| formula | space group | functional | remark | result |
|---|---|---|---|---|
| intermetallic Ru4CuAl5 | P-6m2, hexagonal | DFT-PBEsol | without LO-TO splitting | maximum zone-center phonon frequency (no LO-TO splitting) 405 cm-1 |
| Mg2Sb2Se3SI2 | Cm, monoclinic | DFT-PBEsol | - | low-frequency dielectric constant 31.7 |